Simulation summary

When Fe14CoGa (Cmmm) is calculated with r²SCAN + SOC, the anisotropy constant K is 0.43 MJ/m³, the MCA energy is 0.034 meV per magnetic atom, the magnetic anisotropy field HK is 0.45 T, the magnetic hardness parameter is 0.31 and the BH_max limit is 697 kJ/m³.

We ran r²SCAN + SOC on Ca2MnO4 (Cmce) and found that its anisotropy constant K is 0.086 MJ/m³ and its MCA energy is 0.043 meV per magnetic atom.

When C40 VSi2 (P6422) is calculated with r²SCAN + SOC, the anisotropy constant K is 0.025 MJ/m³ and the MCA energy is 0.0059 meV per magnetic atom.

We ran r²SCAN + SOC on Fe2CoZnN (P4/mmm) and found that its anisotropy constant K is 2.92 MJ/m³, its MCA energy is 0.33 meV per magnetic atom, its magnetic anisotropy field HK is 5.7 T, its magnetic hardness parameter is 1.48 and its BH_max limit is 334 kJ/m³.